First-principles data

1. tetragonal LaPtGeN (P4/nmm): r²SCAN average volume per atom 18 Å³/atom